Compound & Space group & System & Theory & Remark & Result \\
\hline
Zr2Rh2In & P4/mbm & neutral In-on-Rh antisite, 30-atom cell & PBEsol+DMFT & - & maximum dynamically screened moment of a d shell in the paramagnetic state 0.038 μ_B; maximum short-time (τ = 0) d-shell moment 1.216 μ_B \\
Co3Ge2 & R-3m & (10-11) surface, 12.5 Å film & r²SCAN & - & density of electronic states g(E) within roughly 0.2 eV on either side of the Fermi level 0.604 states/eV per atom; spin polarization near the Fermi level -24.88 %; maximum site-projected spin moment 1.888 μ_B \\
InO₄W & Cmmm, #65 & V_W[0], 24-atom supercell, referenced to the pure elements & r²SCAN & - & E_form 6.46 eV \\
HfN₄NbTa₂ & P3m1, #156 & - & DFT-LDA & doubtful: it includes the strain energy of another functional's geometry & heat of formation -1.88 eV/atom \\